{"compound": "a-Al2O3 with F coverage of 7.2 nm⁻²", "system": "surface Al atom (bonded to F and 4 O, and to F of the adsorbate; 1.6 Å below the adsorbate-free surface's top heavy atom) beside intact adsorbed ClF3, coverage 0.90 per nm²", "method": "r²SCAN ΔSCF on r²SCAN+rVV10 geometries", "remark": "its lab check passed, but had no case like this; one small patch, and a learned potential made the glass; the surface is metastable, as it has a lower form; partly dissociated, with a bond stretched by over 18%; a bond of the surface opens", "Al 2p3/2 CLS relative to the substrate component [eV]": 0.62, "initial-state component of the Al 2p3/2 binding energy shift with respect to the substrate line [eV]": 0.38, "final-state component of the Al 2p3/2 CLS (referenced to the substrate line) [eV]": 0.24}
{"compound": "clean RuAl(110) slab", "system": "surface Al atom (bonded to 6 Ru and 4 Al, and to Ta of the adsorbate; 0.1 Å below the adsorbate-free surface's top heavy atom; one of 2 alike) beside intact adsorbed Ta(NMe2)5, coverage 1.00 per nm²", "method": "RPBE ΔSCF on r²SCAN+rVV10 geometries", "remark": "its lab check passed, but had no case like this; at best metastable, as a reacted form is lower", "Al 2p3/2 CLS relative to the substrate component [eV]": 0.10}
{"compound": "clean NiAl(110) slab", "system": "surface Al atom (bonded to 6 Ni and 4 Al, and to O of the adsorbate; 0.1 Å above the adsorbate-free surface's top heavy atom) beside intact adsorbed NO, coverage 1.08 per nm²", "method": "r²SCAN ΔSCF on r²SCAN+rVV10 geometries", "remark": "its lab check passed, but had no case like this", "Al 2p3/2 CLS relative to the substrate component [eV]": 0.63, "initial-state component of the Al 2p3/2 binding energy shift with respect to the substrate line [eV]": 0.58, "final-state component of the Al 2p3/2 CLS (referenced to the substrate line) [eV]": 0.05}
{"compound": "clean AlN(10-10) slab", "system": "surface Al atom (bonded to 3 N, and to Cl of the adsorbate; level with the adsorbate-free surface's top heavy atom; Al-N 1.85 to 1.91 Å, Al-adsorbate Cl 2.34 Å; one of 2 alike) beside reacted AlCl3 (split into AlCl2 (on Al and N) and Cl (on Al)), coverage 1.08 per nm²", "method": "r²SCAN ΔSCF on r²SCAN+rVV10 geometries", "remark": "its lab check passed, but had no case like this; other products may be lower", "Al 2p3/2 CLS relative to the substrate component [eV]": 1.25, "initial-state component of the Al 2p3/2 binding energy shift with respect to the substrate line [eV]": 1.14, "final-state component of the Al 2p3/2 CLS (referenced to the substrate line) [eV]": 0.11}